Calculations on F2 H2 K2 Mg1 (I4/mmm) with GGA-PBEsol (remark: without LO-TO splitting) yield a highest phonon wavenumber at q = 0 (without LO–TO splitting) of 1056 cm^-1.